Simulation summary

gaseous Cu3(C9H15N2)3 (C9H15N2 has SMILES CC(C)c1cc(C(C)C)[n-]n1), from the crystal with space group P21/c, 4 formula units per primitive cell
functional: rev-vdW-DF2
dipole moment μ: 0.07 D
mean r(Cu–N): 1.842 Å

gaseous PtH(CH3)2(PH2)(cod), cod: 1,5-cyclooctadiene
functional: ωB97X-D3(BJ)
remark: a species has a lower, rearranged form
dipole moment μ: 4.53 D

gaseous Ni(C14H20Si2) (C14H20Si2 has SMILES C[Si](C)(c1ccc[cH-]1)[Si](C)(C)[c-]1cccc1), from the crystal with space group P21/c, 8 formula units per primitive cell
functional: rev-vdW-DF2
dipole moment μ: 0.05 D
mean r(Ni–C): 2.169 Å

gaseous GeH3OC(CH3)(O)
functional: ωB97X-D3(BJ)
dipole moment μ: 1.56 D

gaseous MoH(CH2SiH2CH2SiH3)Cp2
functional: ωB97X-D3(BJ)
dipole moment μ: 3.04 D

gaseous Nb(CF3)Cl4, name: tetrachloro(trifluoromethyl)niobium
functional: ωB97M-V without VV10//ωB97X-D3(BJ)
μ: 1.79 D

gaseous In2(NHtBu)2(NMe2)4, from the crystal with space group P21/c, 2 formula units per primitive cell, hypothetical packing copied from the Al analogue
functional: rev-vdW-DF2
dipole moment μ: 0.00 D
mean r(In–N): 2.157 Å

gaseous ScCl3(thf), name: trichloro(tetrahydrofuran)scandium
functional: ωB97M-V without VV10//ωB97X-D3(BJ)
μ: 7.23 D